{"compound": "monoclinic B2FGdO4", "space_group": "P2_1/c", "method": "r²SCAN", "modulus of elasticity in shear [GPa]": 91, "Young's modulus E [GPa]": 231}
{"compound": "monoclinic C6Ta5Zr", "space_group": "C2/m", "method": "r²SCAN", "degree of elongation of the equilibrium particle shape": 1, "particle flatness (Wulff model)": 1, "mean specific surface energy of the Wulff polyhedron [J/m2]": 1.733, "E_f of a 5 nm nanoparticle [eV/atom]": -0.573, "equilibrium morphology sphericity": 0.81}
{"compound": "orthorhombic Gd5O12Y3", "space_group": "I2_12_12_1", "method": "HSE", "computed bandgap energy [eV]": 5.3}
{"compound": "perovskite O3RhTb", "method": "r²SCAN", "bulk modulus B_0 [GPa]": 209}
{"compound": "Na4Ti5O12", "space_group": "P-3", "method": "HSE", "computed minimum direct band gap [eV]": 4.25}
{"compound": "monoclinic Hg3S2Te", "space_group": "C2", "method": "a search for surface states (r²SCAN+rVV10)", "computed energy range of the band gap covered by surface states [eV]": 0.00, "computed extent of occupied surface states into the band gap [eV]": 0.00, "computed intrusion of empty surface bands into the bulk gap [eV]": 0.00}
{"compound": "breyite (CaO3Si)", "space_group": "P-1", "method": "HSE", "computed bandgap energy [eV]": 6.6}
{"compound": "monoclinic Mo2O8Zr", "space_group": "C2/m", "method": "r²SCAN+rVV10", "formation energy from the elements [eV/atom]": -2.6}
{"compound": "monoclinic Ba2BiO6Ta", "space_group": "C2/m", "method": "r²SCAN+rVV10", "cell volume per atom [Å³ per atom]": 16}
{"compound": "orthorhombic La3Sn4", "space_group": "Cmcm", "system": "(1 1 4) surface", "method": "GGA-PBEsol", "work function [eV]": 3.5}
{"compound": "monoclinic CdCu2GeSSe3", "space_group": "Cm", "method": "HSE", "computed minimum direct band gap [eV]": 1.06, "computed band gap including spin-orbit coupling [eV]": 1.01}
{"compound": "Ga7AlP8", "space_group": "F-43m", "system": "Ni on Ga's site", "method": "r²SCAN, against HSE06's band edges", "energy of the defect's acceptor level (E_VBM = 0) [eV]": 0.74, "trap depth of the deepest defect level, relative to the nearest band edge [eV]": 0.74}